At the r2SCAN level, BiCsF6Rb [P-31c] shows a magnetization M of 0.0 μB/atom.
At the r2SCAN+U+rVV10 level, PbFeBrCl4 [P-1] shows a magnetization M of 0.0 μB/atom.
At the r2SCAN level, LaN4Sr2W [Pmn21] shows a magnetization M of 0.0 μB/atom.
According to r2SCAN, CeCu2O2Se2Y [P4mm] has a magnetization M of 0.1 μB/atom.
At the r2SCAN level, Ag2HfTi2S6 [P-31m] shows a magnetization M of 0.0 μB/atom.
According to r2SCAN, Ba6AgAu2P [R3] has a magnetization M of 0.0 μB/atom.
When Fe2NiO4 (inverse spinel, Fd-3m) is measured, the saturation moment per atom is 0.329 μB (0 K). At the AM05 level, inverse spinel Fe2NiO4 [Imma] shows a magnetization M of 0.3 μB/atom.
According to r2SCAN+rVV10, Cl11La6Pt [C2/m] has a magnetization M of 0.0 μB/atom.
At the r2SCAN level, Sr2Zn [C2/m] shows a magnetization M of 0.0 μB/atom.
According to r2SCAN, Au3O6Pb [C2/m] has a magnetization M of 0.0 μB/atom.
According to r2SCAN+rVV10, C44H28LiN4 [P-1] has a magnetization M of 0.0 μB/atom.
At the B3LYP level, hcp Y [P63/mmc] shows a magnetization M of 0.6 μB/atom.
According to r2SCAN+rVV10, Br17Cs2La10Os2 [C2/m] has a magnetization M of 0.0 μB/atom.
At the r2SCAN+rVV10 level, Ba6O2Rh [P-1] shows a magnetization M of 0.0 μB/atom.
At the r2SCAN level, AgCu2Y6 [Immm] shows a magnetization M of 0.0 μB/atom.
At the r2SCAN level, CoMn [Pm-3m] shows a magnetization M of 2.0 μB/atom.
According to r2SCAN+rVV10, AsAuBa4I2 [P2/m] has a magnetization M of 0.0 μB/atom.
At the r2SCAN+rVV10 level, AsSe2Sr4 [Cmcm] shows a magnetization M of 0.0 μB/atom.
At the r2SCAN+U level, Ca2CrMnO6 [P-1] shows a magnetization M of 0.1 μB/atom.
When IrO4Sr2 (I41/acd) is measured, the saturation moment per atom is 0.0071 μB (polycrystal, 5 K, weak ferromagnet, moment at 70 kOe, vibrating sample magnetometer). At the r2SCAN level, IrO4Sr2 [I41/acd] shows a magnetization M of 0.1 μB/atom.
According to r2SCAN, ordered Ba0.25Sr0.75 [Immm] has a magnetization M of 0.0 μB/atom.
According to PBE0, NTi has a magnetization M of 0.0 μB/atom.
At the r2SCAN+U level, AgPu(PO4)2 [P-1] shows a magnetization M of 0.0 μB/atom.
According to r2SCAN+U, CaMn5O7 [P21/m] has a magnetization M of 0.0 μB/atom.
According to r2SCAN, Fe5Si3U [P4/mmm] has a magnetization M of 0.9 μB/atom.
At the r2SCAN+rVV10 level, Ba4Rh [P2/m] shows a magnetization M of 0.0 μB/atom.
According to r2SCAN, FeAl2Si2 [C2/m] has a magnetization M of 0.0 μB/atom.
According to r2SCAN+rVV10, Ba4PtP [P2/m] has a magnetization M of 0.0 μB/atom.
According to r2SCAN+rVV10, F6FeO2 [P-1] has a magnetization M of 0.0 μB/atom.
According to r2SCAN+U+rVV10, TlCaFe2Br8 [P1] has a magnetization M of 0.0 μB/atom.
According to r2SCAN, La4NiPt [P21/m] has a magnetization M of 0.0 μB/atom.
According to r2SCAN+rVV10, Ba6I3IrS2 [C2/m] has a magnetization M of 0.0 μB/atom.